Computed values

Compound & Space group & System & Functional & Remark & Result & measured \\
\hline
tetragonal BiOI & P4/nmm, no. 129 & tin incorporated on the bismuth sublattice, 1 in 8 & PBE+D3(BJ) & doubtful & c-axis length 9.132 Å; average distance from the dopant site to its 4 nearest neighbors 2.254 Å & - \\
KHgSb & P6$_3$/mmc, no. 194 & selenium incorporated on the antimony sublattice, 25% Se & GGA-PBEsol & doubtful & c-axis length 9.622 Å & - \\
Fe$_2$AsI & P4mm, no. 99 & - & PBE+D3(BJ) & doubtful & c-axis length 6.060 Å & - \\
ordered Ge$_{0.5}$Si$_{2.5}$N$_4$ & I$\bar{4}$, no. 82 & sulfur incorporated on the nitrogen sublattice (next to 1 Ge and 2 Si), 12.5% S & GGA-PBEsol & - & c-axis length 6.884 Å; average distance from the dopant site to its 3 nearest neighbors 2.182 Å; relative change in mean atomic volume 9.199 % & - \\
SnSi$_2$CGe$_2$ & P3m1, no. 156 & gallium incorporated on the tin sublattice (4-fold site), 1 in 6 & GGA-PBE & doubtful & c-axis length 19.20 Å; mean distance between the dopant and the closest atom 2.017 Å & - \\
Se & Pbam & Cl substituting for Se, 1 in 32 & GGA-PBE & - & c-axis length 2.751 Å; mean distance between the dopant and the closest atom 2.603 Å; relative change in mean atomic volume 1.109 % & - \\
LuF3 & P-3m1 & Ba substituting for Lu, 1 in 9 & GGA-PBE & doubtful & c-axis length 4.352 Å; relative change in mean atomic volume 6.277 % & - \\
ZrSiSe & P4/nmm, no. 129 & iodine incorporated on the selenium sublattice, 1 in 8 & GGA-PBEsol & doubtful & c-axis length 9.211 Å & - \\
phenacite-type Ge$_3$N$_4$ & - & selenium incorporated on the nitrogen sublattice (site 1 of 2), 1 in 16 & GGA-PBEsol & - & c-axis length 3.181 Å; average distance from the dopant site to its 3 nearest neighbors 2.399 Å; relative change in mean atomic volume 4.765 % & - \\
NbAs & I4$_1$md, no. 109 & phosphorus incorporated on the arsenic sublattice, 1 in 18 & r²SCAN & doubtful & c-axis length 11.73 Å & - \\
WMo3N4 & P-6m2 & O substituting for N (next to 3 Mo and 3 W), 25% O & GGA-PBEsol & doubtful & c-axis length 12.90 Å; relative change in mean atomic volume 13.00 % & - \\
wurtzite LiBr & - & - & r²SCAN & - & c-axis length 6.669 Å & - \\
CsO$_3$Cl & R3m, no. 160 & - & GGA-PBE & doubtful & c-axis length 8.883 Å & a = 6.424, c = 8.254 Å \\
LiH2N & Fddd & - & GGA-PBEsol & doubtful & c-axis length 10.45 Å & - \\
ordered Ge$_{1.5}$Si$_{1.5}$N$_4$ & P31c, no. 159 & antimony incorporated on the germanium sublattice, 1 in 6 & r²SCAN & - & c-axis length 5.864 Å; average distance from the dopant site to its 4 nearest neighbors 2.035 Å; relative change in mean atomic volume 2.984 % & - \\
beta-GaSe & P6$_3$/mmc, no. 194 & iodine incorporated on the selenium sublattice, under +2.4% of biaxial strain in the (0001) plane, 1 in 16 & PBE+D3(BJ) & doubtful & c-axis length 15.88 Å & - \\
Sr$_2$N & R$\bar{3}$m, no. 166 & boron incorporated on the nitrogen sublattice, 25% B & GGA-PBEsol & doubtful & c-axis length 20.50 Å & - \\
CsP4F13 & I-4 & - & GGA-PBE & - & c-axis length 6.878 Å & - \\
ZnI$_2$O$_6$ & P3, no. 143 & - & PBE+D3(BJ) & doubtful & c-axis length 4.728 Å; mean distance to the closest neighbouring atom 1.877 Å; average interlayer spacing 4.728 Å & - \\
Ba$_2$CaZr$_3$O$_9$ & Amm2, no. 38 & - & GGA-PBE & doubtful & c-axis length 17.97 Å & - \\
GaAlNP & P3m1, no. 156 & lead incorporated on the gallium sublattice, 25% Pb & GGA-PBEsol & - & c-axis length 5.863 Å; average distance from the dopant site to its 4 nearest neighbors 2.536 Å; relative change in mean atomic volume 10.97 % & - \\
Au$_2$Mg & I4/mmm, no. 139 & - & r²SCAN & doubtful & c-axis length 8.909 Å & - \\
NbMoSe$_4$ & P$\bar{3}$m1, no. 164 & tantalum incorporated on the niobium sublattice, 25% Ta & PBE+D3(BJ) & doubtful & c-axis length 25.23 Å & - \\
ScPb2NbO6 & Pmm2 & - & GGA-PBE & doubtful & c-axis length 4.485 Å & - \\